formula & theory & remark & result \\
\hline
cubic GaSb(100)/orthorhombic P(010) junction & r2SCAN+rVV10 & - & ideal work of separation (W_sep) 0.39 J/m^2; shortest film–substrate distance 2.74 Å; interface dipole 0.04 eV \\
Cmce LaOS(110) on P-62m CaAgP(0001) & r2SCAN+rVV10 & - & ideal work of separation (W_sep) 1.54 J/m^2; shortest film–substrate distance 2.15 Å; interface dipole 0.17 eV \\
tetragonal Ba2Nb5O9(001)/hexagonal WC(10-10) junction & r2SCAN+rVV10 & - & ideal work of separation (W_sep) 2.88 J/m^2; shortest film–substrate distance 2.27 Å; Φ(Ba2Nb5O9) − Φ(WC) -2.74 eV \\
F-43m CdSe(100) on Fm-3m CoO(100) & r2SCAN+rVV10 & - & ideal work of separation (W_sep) 0.82 J/m^2; shortest film–substrate distance 2.31 Å; interface dipole 0.31 eV \\
TiO2(101) (rutile type) covered by Cr(110) & r2SCAN+rVV10 & this method failed a lab check: a work of adhesion's change between two substrates & separation work 2.36 J/m^2; interfacial work of adhesion (bounded above by 2γ of the metal) 2.36 J/m^2; equilibrium contact angle 104 deg \\
Pm-3m YPt3(100) on I4/mmm Bi2O2Se(101) & r2SCAN+rVV10 & this method failed a lab check: work of separation & ideal work of separation (W_sep) 1.84 J/m^2 \\
spinel ZnCr2O4(100)/cubic TiPtGe(100) junction & r2SCAN+rVV10 & - & ideal work of separation (W_sep) 3.06 J/m^2; shortest film–substrate distance 1.87 Å; interface dipole 0.75 eV \\
Pm-3m LaPb3(100) on Pm-3m NdHg(110) & r2SCAN+rVV10 & - & ideal work of separation (W_sep) 1.61 J/m^2; shortest film–substrate distance 3.03 Å; Φ(LaPb3) − Φ(NdHg) 0.61 eV \\
α-W(110)/tetragonal GeO2(100) junction & r2SCAN+rVV10 & this method failed a lab check: work of separation & ideal work of separation (W_sep) 3.08 J/m^2 \\
I41/a BaWO4(101) on I41/amd TiO2(101) & r2SCAN+rVV10 & - & ideal work of separation (W_sep) 0.91 J/m^2; shortest film–substrate distance 2.22 Å; interface dipole -2.63 eV \\
rock salt-structured NaCl(110) covered by Nb(110) & r2SCAN+rVV10 & this method failed a lab check: a work of adhesion's change between two substrates & separation work 0.71 J/m^2; interfacial work of adhesion (bounded above by 2γ of the metal) 0.71 J/m^2; equilibrium contact angle 135 deg \\
cubic AlAs(110)/spinel ZnCr2O4(110) junction & r2SCAN+rVV10 & - & ideal work of separation (W_sep) 1.87 J/m^2; shortest film–substrate distance 1.83 Å; interface dipole 0.44 eV \\